Calculated properties

r²SCAN+rVV10 run on KY2CuS4 in Cmcm finished: lowest optical phonon frequency at Γ = 43 1/cm, max. Gamma-point phonon frequency (incl. LO/TO splitting) = 347 1/cm, ω_min of the polar optical modes = 43 1/cm, birefringence Δn at zero frequency = 0.67
r²SCAN+rVV10 run on HgTe2O5 in P21/c finished: lowest optical phonon frequency at Γ = 24 1/cm, max. Gamma-point phonon frequency (incl. LO/TO splitting) = 795 1/cm, minimum principal static dielectric constant ε_s,min = 10.01
r²SCAN+rVV10 run on NaBaP in P6_3/mmc finished: lowest optical phonon frequency at Γ = -31 1/cm, max. Gamma-point phonon frequency (incl. LO/TO splitting) = 306 1/cm
PBEsol run on YTh3 in P-6m2 finished: lowest optical phonon frequency at Γ = 37 1/cm, ω_max(Γ) without LO-TO splitting = 126 1/cm, frequency ω for in-phase motion of yttrium and its periodic copies = 79 1/cm
r²SCAN+rVV10 run on CsNiTlAs2 in Cmcm finished: lowest optical phonon frequency at Γ = 26 1/cm, max. Gamma-point phonon frequency (incl. LO/TO splitting) = 326 1/cm
r²SCAN+rVV10 run on MgSnF6 in R-3 finished: lowest optical phonon frequency at Γ = 135 1/cm, max. Gamma-point phonon frequency (incl. LO/TO splitting) = 671 1/cm
r²SCAN+rVV10 run on Rb2PdTe2 in Immm finished: lowest optical phonon frequency at Γ = 43 1/cm, max. Gamma-point phonon frequency (incl. LO/TO splitting) = 202 1/cm
r²SCAN+rVV10 run on Na2SiP2 in Ibam finished: lowest optical phonon frequency at Γ = 79 1/cm, max. Gamma-point phonon frequency (incl. LO/TO splitting) = 505 1/cm